{"formula": "clean W(110)", "case": "full inhibitor layer of hexafluoroacetylacetone (enol) (bound by Hhfac → C5HO2F6* + ½ H2), 1.48 nm² surface unit cell, packing density 2.0 molecules/nm²", "xc": "r²SCAN+rVV10", "remark": "this method missed its lab check on layers' densities and losses", "reaction energy per molecule, averaged over the layer [eV]": -4.30, "ΔEr of re-attaching the weakest-held molecule [eV]": -4.28}
{"formula": "clean Ru(0001)", "case": "full inhibitor layer of butyltrihydroxysilane (bound by Si(nBu)(OH)3 → SiC4H11O3* + ½ H2), 1.57 nm² surface unit cell, packing density 5.1 molecules/nm²", "xc": "rev-vdW-DF2//r²SCAN+rVV10", "remark": "r2SCAN+rVV10 missed its lab check on layers' densities and losses", "reaction energy per molecule, averaged over the layer [eV]": -1.89, "ΔEr of re-attaching the weakest-held molecule [eV]": -1.77}
{"formula": "OH-terminated amorphous Al2O3 (7.2 OH nm⁻²)", "case": "full inhibitor layer of hexafluoroacetylacetone (enol) (bound by Hhfac + OH* → C5HO2F6* + H2O), 1.11 nm² surface unit cell, packing density 2.7 molecules/nm²", "xc": "ωB97M-V//r²SCAN+rVV10", "remark": "r2SCAN+rVV10 missed its lab check on layers' densities and losses; one patch of a glass that a learned potential made; the slab has a lower form", "reaction energy per molecule, averaged over the layer [eV]": -0.65, "ΔEr of re-attaching the weakest-held molecule [eV]": 0.03}
{"formula": "OH-terminated amorphous HfO2 (6.7 OH nm⁻²)", "case": "full inhibitor layer of imidazole (bound by imidazole + OH* → C3H3N2* + H2O), 1.19 nm² surface unit cell, packing density 3.3 molecules/nm²", "xc": "optB88-vdW//r²SCAN+rVV10", "remark": "r2SCAN+rVV10 missed its lab check on layers' densities and losses; one patch of a glass that a learned potential made; the full layer is unfavourable at 200 °C and 100 Pa", "reaction energy per molecule, averaged over the layer [eV]": 0.21, "ΔEr of re-attaching the weakest-held molecule [eV]": 0.42}
{"formula": "clean TiN(100) surface", "case": "full inhibitor layer of CF3COOH (bound by CF3COOH → C2O2F3* + ½ H2), 1.78 nm² surface unit cell, packing density 5.6 molecules/nm²", "xc": "optB88-vdW//r²SCAN+rVV10", "remark": "r2SCAN+rVV10 missed its lab check on layers' densities and losses", "reaction energy per molecule, averaged over the layer [eV]": -2.51, "ΔEr of re-attaching the weakest-held molecule [eV]": -2.25}
{"formula": "OH-terminated amorphous SiO2 (4.1 OH nm⁻²)", "case": "full inhibitor layer of hexanethiol (bound by HexSH + OH* → C6H13S* + H2O), 1.45 nm² surface unit cell, packing density 3.4 molecules/nm²", "xc": "r²SCAN+rVV10", "remark": "this method missed its lab check on layers' densities and losses; one patch of a glass that a learned potential made; the full layer is unfavourable at 200 °C and 100 Pa; the slab has a lower form; this layer may not form", "reaction energy per molecule, averaged over the layer [eV]": 0.26, "ΔEr of re-attaching the weakest-held molecule [eV]": 0.35}
{"formula": "bare Cu(111)", "case": "full inhibitor layer of butylamine (bound by BuNH2 → C4H10N* + ½ H2), 1.48 nm² cell, 6.1 molecules per nm²", "xc": "r²SCAN+rVV10", "remark": "this method missed its lab check on layers' densities and losses; the full layer is unfavourable at 200 °C and 100 Pa", "reaction energy per molecule, averaged over the layer [eV]": -0.33, "ΔEr of re-attaching the weakest-held molecule [eV]": -0.53}
{"formula": "amorphous Si3N4 with 4.3 NH2 and 4.3 NH per nm²", "case": "full inhibitor layer of acetylacetone (enol) (bound by Hacac + NH2* → C5H7O2* + NH3), 1.16 nm² cell, 3.4 molecules per nm²", "xc": "HSE06-D3(BJ)//r²SCAN+rVV10", "remark": "r2SCAN+rVV10 missed its lab check on layers' densities and losses; one patch of a glass that a learned potential made; the slab has a lower form; this layer may not form", "reaction energy per molecule, averaged over the layer [eV]": -0.30, "ΔEr of re-attaching the weakest-held molecule [eV]": -0.02}
{"formula": "amorphous WO3 with 4.1 OH per nm² (a model of tungsten's native oxide)", "case": "full inhibitor layer of 3-hexyne (bound by hexyne + H* → C6H11*), 1.46 nm² cell, 2.7 molecules per nm²", "xc": "r²SCAN+rVV10", "remark": "this method missed its lab check on layers' densities and losses; one patch of a glass that a learned potential made", "reaction energy per molecule, averaged over the layer [eV]": -1.70, "ΔEr of re-attaching the weakest-held molecule [eV]": -1.43}
{"formula": "amorphous TiO2 with 4.1 OH per nm²", "case": "full inhibitor layer of bis(dimethylamino)dimethylsilane (bound by SiMe2(NMe2)2 + H* → SiC4H12N* + C2H7N), 1.46 nm² cell, 2.0 molecules per nm²", "xc": "optB88-vdW//r²SCAN+rVV10", "remark": "r2SCAN+rVV10 missed its lab check on layers' densities and losses; one patch of a glass that a learned potential made", "reaction energy per molecule, averaged over the layer [eV]": -1.41, "ΔEr of re-attaching the weakest-held molecule [eV]": -1.25}
{"formula": "clean Mo(110)", "case": "full inhibitor layer of methanethiol (bound by MeSH → CH3S* + ½ H2), 1.54 nm² surface unit cell, packing density 7.8 molecules/nm²", "xc": "r²SCAN+rVV10", "remark": "this method missed its lab check on layers' densities and losses; its electronic state is in doubt", "reaction energy per molecule, averaged over the layer [eV]": -2.23, "ΔEr of re-attaching the weakest-held molecule [eV]": -1.57}
{"formula": "w-CoO(0001) with a bridging OH density of 5.7 × 10¹⁴ cm⁻² (Co native oxide model)", "case": "full inhibitor layer of butanethiol (bound by BuSH + OH* → C4H9S* + H2O), 1.40 nm² surface unit cell, packing density 5.7 molecules/nm²", "xc": "rev-vdW-DF2//r²SCAN+rVV10", "remark": "r2SCAN+rVV10 missed its lab check on layers' densities and losses; this method nearly closes the oxide's gap", "reaction energy per molecule, averaged over the layer [eV]": -0.99, "ΔEr of re-attaching the weakest-held molecule [eV]": -1.03}
{"formula": "clean Co(0001)", "case": "full inhibitor layer of acetic acid (bound by AcOH → C2H3O2* + ½ H2), 1.47 nm² surface unit cell, packing density 6.8 molecules/nm²", "xc": "optB88-vdW//r²SCAN+rVV10", "remark": "r2SCAN+rVV10 missed its lab check on layers' densities and losses", "reaction energy per molecule, averaged over the layer [eV]": -1.05, "ΔEr of re-attaching the weakest-held molecule [eV]": -0.86}
{"formula": "OH-terminated amorphous Ta2O5 (4.7 OH nm⁻²)", "case": "full inhibitor layer of 3-hexyne (bound by hexyne + H* → C6H11*), 1.27 nm² surface unit cell, packing density 3.1 molecules/nm²", "xc": "r²SCAN+rVV10", "remark": "this method missed its lab check on layers' densities and losses; one patch of a glass that a learned potential made; the slab has a lower form; this layer may not form", "reaction energy per molecule, averaged over the layer [eV]": -1.88, "ΔEr of re-attaching the weakest-held molecule [eV]": -1.88}
{"formula": "amorphous MoO3 with 4.1 OH/nm² (model of the native oxide on Mo)", "case": "full inhibitor layer of butanethiol (bound by BuSH + OH* → C4H9S* + H2O), 1.46 nm² surface unit cell, packing density 4.1 molecules/nm²", "xc": "HSE06-D3(BJ)//r²SCAN+rVV10", "remark": "r2SCAN+rVV10 missed its lab check on layers' densities and losses; one patch of a glass that a learned potential made; the full layer is unfavourable at 200 °C and 100 Pa; this layer may not form", "reaction energy per molecule, averaged over the layer [eV]": -0.29, "ΔEr of re-attaching the weakest-held molecule [eV]": 0.03}
{"formula": "Si(100)-(2×1):H with one H per dimer atom", "case": "full inhibitor layer of ethanol (bound by EtOH → C2H5O* + H*, opening a bond of the surface), 1.18 nm² surface unit cell, packing density 3.4 molecules/nm²", "xc": "r²SCAN+rVV10", "remark": "this method missed its lab check on layers' densities and losses; this layer may not form", "reaction energy per molecule, averaged over the layer [eV]": -0.79, "ΔEr of re-attaching the weakest-held molecule [eV]": -0.60}